DFT results

optB86b-vdW run on PdSe (F-43m) (remark: doubtful: it includes the strain energy of another functional's geometry) finished: energy per atom referenced to the P42/m structure = 265.1 meV per atom